| Crystal | Space group | Method | Calculated smallest valence-to-conduction band gap at the same k-point [eV] |
|---|---|---|---|
| Ga2SeS | P-6m2 | PBE+D3 | 1.033 |